First-principles data

1. gaseous As(O)H, name: hydridooxoarsenic: binary-encounter-Bethe (BEB) theory on G0W0 levels//ωB97X-D3(BJ) (remark: not checked against measurements) electron-impact ionization rate constant (Maxwellian EEDF, Te = 2 eV) 1.3e-16 m³/s, electron-impact ionization rate constant (Maxwellian EEDF, Te = 3 eV) 1.2e-15 m³/s, electron-impact ionization rate constant (Maxwellian EEDF, Te = 5 eV) 7.7e-15 m³/s, electron-impact ionization rate constant (Maxwellian EEDF, Te = 10 eV) 4e-14 m³/s
2. gaseous CrO2(OH), name: hydroxodioxochromium: binary-encounter-Bethe (BEB) theory on G0W0 levels//ωB97X-D3(BJ) (remark: not checked against measurements) electron-impact ionization rate constant (Maxwellian EEDF, Te = 2 eV) 8.4e-17 m³/s, electron-impact ionization rate constant (Maxwellian EEDF, Te = 3 eV) 9.3e-16 m³/s, electron-impact ionization rate constant (Maxwellian EEDF, Te = 5 eV) 7.6e-15 m³/s, electron-impact ionization rate constant (Maxwellian EEDF, Te = 10 eV) 4.6e-14 m³/s
3. gaseous TaCl4(SMe), name: tetrachloro(methanethiolato)tantalum: binary-encounter-Bethe (BEB) theory on G0W0 levels//ωB97X-D3(BJ) (remark: not checked against measurements) electron-impact ionization rate constant (Maxwellian EEDF, Te = 2 eV) 5.5e-16 m³/s, electron-impact ionization rate constant (Maxwellian EEDF, Te = 3 eV) 5.1e-15 m³/s, electron-impact ionization rate constant (Maxwellian EEDF, Te = 5 eV) 3.5e-14 m³/s, electron-impact ionization rate constant (Maxwellian EEDF, Te = 10 eV) 1.8e-13 m³/s
4. gaseous AsH(NEtMe)2, name: bis(ethylmethylamino)arsine: binary-encounter-Bethe (BEB) theory on G0W0 levels//ωB97X-D3(BJ) (remark: not checked against measurements) electron-impact ionization rate constant (Maxwellian EEDF, Te = 2 eV) 9.7e-16 m³/s, electron-impact ionization rate constant (Maxwellian EEDF, Te = 3 eV) 6.7e-15 m³/s, electron-impact ionization rate constant (Maxwellian EEDF, Te = 5 eV) 4e-14 m³/s, electron-impact ionization rate constant (Maxwellian EEDF, Te = 10 eV) 2e-13 m³/s
5. gaseous Cu(OAc), name: (acetato)copper: binary-encounter-Bethe (BEB) theory on G0W0 levels//ωB97X-D3(BJ) (remark: not checked against measurements) electron-impact ionization rate constant (Maxwellian EEDF, Te = 2 eV) 2.5e-16 m³/s, electron-impact ionization rate constant (Maxwellian EEDF, Te = 3 eV) 2e-15 m³/s, electron-impact ionization rate constant (Maxwellian EEDF, Te = 5 eV) 1.3e-14 m³/s, electron-impact ionization rate constant (Maxwellian EEDF, Te = 10 eV) 7.2e-14 m³/s
6. gaseous 4-CF3C6H4NH2, name: 4-(trifluoromethyl)aniline: binary-encounter-Bethe (BEB) theory on G0W0 levels//ωB97X-D3(BJ) (remark: not checked against measurements) electron-impact ionization rate constant (Maxwellian EEDF, Te = 2 eV) 5.4e-16 m³/s, electron-impact ionization rate constant (Maxwellian EEDF, Te = 3 eV) 3.8e-15 m³/s, electron-impact ionization rate constant (Maxwellian EEDF, Te = 5 eV) 2.4e-14 m³/s, electron-impact ionization rate constant (Maxwellian EEDF, Te = 10 eV) 1.3e-13 m³/s
7. gaseous MeOCH2CH2OMe, name: 1,2-dimethoxyethane: binary-encounter-Bethe (BEB) theory on G0W0 levels//ωB97X-D3(BJ) (remark: not checked against measurements) electron-impact ionization rate constant (Maxwellian EEDF, Te = 2 eV) 2.3e-16 m³/s, electron-impact ionization rate constant (Maxwellian EEDF, Te = 3 eV) 2.1e-15 m³/s, electron-impact ionization rate constant (Maxwellian EEDF, Te = 5 eV) 1.6e-14 m³/s, electron-impact ionization rate constant (Maxwellian EEDF, Te = 10 eV) 9.2e-14 m³/s
8. gaseous TiFCl, name: chlorofluorotitanium: binary-encounter-Bethe (BEB) theory on G0W0 levels//ωB97X-D3(BJ) (remark: not checked against measurements) electron-impact ionization rate constant (Maxwellian EEDF, Te = 2 eV) 2.8e-16 m³/s, electron-impact ionization rate constant (Maxwellian EEDF, Te = 3 eV) 2e-15 m³/s, electron-impact ionization rate constant (Maxwellian EEDF, Te = 5 eV) 1.2e-14 m³/s, electron-impact ionization rate constant (Maxwellian EEDF, Te = 10 eV) 6.1e-14 m³/s